Computed values

Calculations on a shorted capacitor of wurtzite Ga0.67Sc0.33N (0001) between V-ended VN(111) electrodes (8 cation planes thick, ordered alloy with zigzag chains of the rarer cation, rock-salt VN strained to fit the film, single domain, at the interface that the polarization points away from) with r2SCAN+rVV10 (remark: not checked against measurements; an interface reacted) yield a distance along the interface normal from the film's last cations to the 1st electrode layer of 2.38 angstrom, a buckling of the first electrode layer of 0.10 angstrom, an electrode Bader charge (half nearest the interface) of 9.36 e/nm², an average Bader charge of the film's outermost N atoms of -1.58 e and a z(outermost N) − z(outermost cations) in the film (z pointing outward) of 1.20 angstrom.